Computed values

DFT-r2SCAN predicts that Ti3Rh2Pt2 intermetallic (C2/m) has a density of states within about 0.4 eV of the Fermi level of 0.748 states/eV per atom. SCAN predicts that magnesium iridium palladium germanide (Mg4IrPdGe2) (P-6m2) has a density of states within about 0.4 eV of the Fermi level of 0.192 states/eV per atom. DFT-r2SCAN gives an antimony atom occupying a silicon lattice site in zirconium nickel silicide (ZrNi2Si2) (I4/mmm) (1 in 10) a density of states within about 0.4 eV of the Fermi level of 0.543 states/eV per atom. HSE12s predicts that a lutetium atom occupying a scandium lattice site in ScHCl (R-3m) (1 in 8) has a density of states within about 0.4 eV of the Fermi level of 0.182 states/eV per atom. rev-vdW-DF2 predicts that a neutral Rb vacancy in Rb2NbBr4I2 (I4/mmm) (36-atom cell) (remark: doubtful: a missing or small moment may come from starting with too little spin, or none) has a density of states within about 0.4 eV of the Fermi level of 0.760 states/eV per atom. DFT-PBEsol gives a neutral Ge vacancy (next to 1 Si and 3 Sn) in SnGe4Si9 (R3m) (42-atom cell) a density of states within about 0.4 eV of the Fermi level of 0.137 states/eV per atom. DFT (LDA) gives a neutral vacant platinum site in PtPd2Cu9 intermetallic (P4/mmm) (48-atom cell) a density of states within about 0.4 eV of the Fermi level of 0.369 states/eV per atom. DFT-PBEsol gives a bismuth atom occupying a silicon lattice site (next to 1 Mo, 5 Si, 2 V and 2 W) in vanadium tungsten molybdenum silicide (V2WMoSi8) (P2/m) (1 in 16) a density of states within about 0.4 eV of the Fermi level of 0.309 states/eV per atom. HSE12s predicts that a lead atom occupying an antimony lattice site in calcium antimonide (Ca5Sb3) (P6_3/mcm) (1 in 12) has a density of states within about 0.4 eV of the Fermi level of 0.220 states/eV per atom. BEEF-vdW gives a platinum atom occupying a silver lattice site (next to 8 Ag and 4 Sn) in Ag7In2Ga2Sn intermetallic (Cmmm) (1 in 14) a density of states within about 0.4 eV of the Fermi level of 0.314 states/eV per atom. DFT-HSE06 predicts that a zirconium atom occupying a scandium lattice site (8-fold site) in scandium nickel carbide (Sc3NiC4) (Immm) (1 in 12) has a density of states within about 0.4 eV of the Fermi level of 0.171 states/eV per atom. HISS predicts that a niobium atom occupying a palladium lattice site in Pd2In3 intermetallic (P-3m1) (1 in 12) has a density of states within about 0.4 eV of the Fermi level of 0.265 states/eV per atom.